| Formula | Space group | Case | Functional | Remark | ω$_{max}$(Γ) [1/cm] |
|---|---|---|---|---|---|
| OsO$_4$ | I$\bar{4}$2m, No. 121 | at 8 GPa | LDA | without LO-TO splitting | 1023 |
| MoSi2-type Au$_2$Al | I4/mmm, No. 139 | - | r2SCAN | without LO-TO splitting | 193 |